Boltzmann equation in PBEsol predicts that CdAlSbS (space group Pmn2_1) (temperature: 300) has a PBEsol-BTE ⟨κ_lat⟩ at room temperature of 7.73 W/m-K, a smallest eigenvalue of κ_lat (PBEsol, phonon BTE, T = 300 K) of 6.56 W/m-K, a PBEsol-BTE phonon thermal conductivity anisotropy factor (maximum/minimum) at room temperature of 1.37, a mean relative phonon linewidth at room temperature (BTE, PBEsol) of 1.37 % and a κC/(κP + κC) at room temperature (PBEsol phonon BTE) of 0.58 %.

PBEsol gives gallium sesquitelluride (space group Cc) a volume of 30.5 Å3/atom.

optB86b-vdW predicts that HgSbP (space group P3m1) has a magnetization M of 0.00 μB per atom.

HSE06 predicts that ordered Mg0.5Hg0.5Se (space group Pmn2_1) has a theoretical direct band gap of 1.33 eV.

r2SCAN gives Sr5Ta4O15 (space group P-3c1) a ρ_calc of 7.27 g/cc, an energy above the convex hull of competing phases of -15 meV atom⁻¹ and a cohesive energy per atom of 6.80 eV/atom.

r2SCAN predicts that Au3Sn (space group I4/mmm) has a magnetization M of 0.00 μB per atom.

Boltzmann equation in the hybrid HSE06, with Be's mass set to 65.4 gives ZnBeSe2 (space group I-42d) (temperature: 300, grain: 20, mass of: Be, mass: 65.4) an orientationally averaged κph at room temperature from the BTE with HSE06 force constants and an artificial mass for one element of 18.35 W/m-K, a κL along the highest-κL direction with one element's mass modified (BTE, HSE06, 300 K) of 18.61 W/m-K, a smallest principal value of the HSE06 BTE lattice thermal conductivity tensor at room temperature with the mass of one element artificially altered of 17.82 W/m-K, a phonon thermal conductivity anisotropy (highest/lowest direction) at room temperature from the Boltzmann equation in HSE06, with mass substitution on one element of 1.04, an average isotopically pure lattice thermal conductivity at room temperature (BTE, HSE06, atomic mass of one element changed) of 19.28 W/m-K and a phonon ⟨Γ/ω⟩ at room temperature (HSE06, BTE, modified mass for one element) of 0.57 %.

perturbation theory (r2SCAN) predicts that HfGeO3 (space group R-3) has a high-frequency dielectric constant used as input to AMSET of 4.3.

G0W0 with spin-orbit coupling predicts that SrMgSi (space group Pnma) has a theoretical Eg of 0.45 eV.

phonons at Γ and the response to a field (r2SCAN+rVV10) predicts that CdAlBiTe (space group R3m) (temperature: 900, bands: hse06, carriers: electrons, doping: 19) has a static relative permittivity supplied to AMSET of 13.9 and an effective POP energy of 23 meV.

r2SCAN predicts that Zr3CdO (space group Cmcm) has an E_form of -1.22 eV/atom.

r2SCAN predicts that Ba3Lu4O9 (space group R3) (remark: with a line 94% as strong at 130 cm⁻¹) has a frequency of the most intense Raman mode in the 120–400 cm⁻¹ range of 216 cm⁻¹.

rev-vdW-DF2 gives nitryl hexafluoroantimonate (space group Cmmm) a ρ_calc of 3.33 g/cc and an energy above the convex hull of competing phases of -80 meV atom⁻¹.

HSE06 predicts that strontium lutetium oxide (space group Pnma) has a highest principal lattice thermal conductivity at room temperature from the Peierls–Boltzmann equation with the HSE06 hybrid functional of 9.13 W/m-K.

r2SCAN with the gap of HSE06, with independent particles predicts that Ca4RuO6 (space group R-3c) has a thin-film extinction coefficient (k) at λ = 365 nm of 0.23 and a film refractive index at 365 nm of 2.13.

r2SCAN+rVV10 predicts that CuInSnSe4 (space group I-4) has a volume of 26.3 Å3/atom.

r2SCAN+rVV10 predicts that Zr3SiO8 (space group I-42m) has a theoretical Eg of 4.51 eV.

r2SCAN gives BaPd2SnAs (space group P2_1/m) a magnetization M of 0.00 μB per atom.

r2SCAN predicts that Ti4AlC3 (space group P6_3/mmc) has an electrical resistivity of a square nanowire 8 nm wide at room temperature (r2SCAN, with any SOC correction) of 29.0 micro-ohm cm, a r2SCAN Drude scattering time τ of electrons at room temperature, including any SOC correction of 33.0 fs, an electrical resistivity due to phonon scattering at 77 K in the Ziman approximation, using r2SCAN with any correction for spin-orbit interaction of 0.98 micro-ohm cm, a ħω_p (r2SCAN, incl. any SOC correction) of 2.98 eV, a d ln ρe-ph/dT at room temperature (r2SCAN, SOC-corrected where applicable) of 0.464 % per K and a ratio of worst-direction to best-direction resistivity in r2SCAN, after any SOC correction of 4.60.

G0W0@r2SCAN predicts that GaAl2N3 (space group Cm) has a Nv*K* (holes, G_0W_0) of 1.5, a hole mass mh at the G_0W_0 level (min. over directions) of 1.55 m0, a G0W0 hole effective mass along the heaviest direction of 3.27 m0, an assured hole complexity factor (G0W0) of 1.5 and an assured valence-band density of states effective mass in the G0W0 approximation of 2.58 m0.

r2SCAN's bands fitted to HSE06's (with spin-orbit coupling) gives CdBe2Se3 (space group Cc) an input bandgap (HSE06+SOC) of 3.23 eV.

r2SCAN predicts that Ti2Mo3 (space group I4/mmm) has an E_form of -0.09 eV/atom.

r2SCAN+rVV10 gives Y2SnTe4 (space group C2/m) a magnetization M of 0.00 μB per atom.

HSE06, on the structure from r2SCAN, of the electrons alone, at long wavelengths gives Ca2FeNbO6 (space group P2_1/c) a refractive index of 2.179 and a birefringence Δn of 0.018.

r2SCAN predicts that CaLaMnSbO6 (space group Pc) has a volume of 12.8 Å3/atom.

Meep, on r2SCAN gives Sc3Pd7Si4 (space group C2/m) a dense L/S contrast of the mask of 96.3 % and a mask's best-focus shift between two pitches of 6.3 nm.

HSE06 gives rutile germanium(IV) oxide (space group P4_2/mnm) a theoretical direct band gap of 3.82 eV, a ρ_calc of 6.25 g/cc and an energy above the convex hull of competing phases of -457 meV atom⁻¹. As measured, it has a band gap of 4.6 eV (rutile) and a density of 6.239 g/cm³ (α, tetragonal, 293 K).

r2SCAN gives Y2MgIr2 (space group Immm) a degree of current spin polarization (negative when minority-spin dominated) of 0.00 %, a lowest plasma frequency ωp along any direction of 3.03 eV, a largest principal plasma frequency of 4.02 eV, a product of bulk resistivity and electron mean free path of 19.2 10⁻¹⁶ Ω m², a ρλ along the best axis of 14.7 10⁻¹⁶ Ω m² and a ρλ along the worst axis of 28.3 10⁻¹⁶ Ω m².

r2SCAN+rVV10 gives Bi4SeS2 (space group R-3m) an E_form of -0.28 eV/atom.

HSE06 gives beta-dimagnesium silicide (temperature: 300) a HSE06 κph(300 K) along the crystallographic c axis from the Peierls–Boltzmann equation of 11.63 W/m-K. Measurements on it find a thermal conductivity of 8 W/(m K).

r2SCAN+rVV10 predicts that Sm2InGe2 (space group P4/mbm) has a ratio of the second-largest to the largest principal plasma energy of 0.81, a solar absorptance of a flat surface of 45 %, a T_vis (daylight, 10 nm thick film) of 19 %, a LSPR quality factor −ε′/ε″ (λ = 633 nm) of 0.00, a R at 633 nm of 56 % and a difference in reflectivity between polarization directions at a wavelength of 633 nm of 3 points.

a search for other structures (r2SCAN, from learned potentials' guesses) gives Cu2ZnSiTe2S2 (space group C2) an energy above this phase of the most stable alternative polymorph from a structure search of -13 meV atom⁻¹.